r²SCAN run on Ba3Zn3Ga2 (Cmcm) finished: volume = 29.1 Å³ per atom
r2SCAN+rVV10 run on monoclinic Pa2ICl8 (C2/m, no. 12) finished: volume = 35.1 Å³ per atom